DFT results

compound, space group, case, method, density of states within about 0.4 eV of the Fermi level [states/eV per atom]
NbSnS2Se2, P-3m1, "In substituting for Sn, 1 in 4", LDA, 0.426